First-principles data

1. monoclinic Ba4Au2AsP (space group No. 10), S atom occupying a P lattice site (SP), 1 in 4: AM05 calculated widest gap in the density of states around EF 0.744 eV, calculated HOMO-LUMO energy gap ΔEHL 0.000 eV
2. orthorhombic Ba2SiO4 (space group No. 62): GW (G₀W₀@r2SCAN) calculated widest gap in the density of states around EF 6.909 eV, calculated HOMO-LUMO energy gap ΔEHL 6.909 eV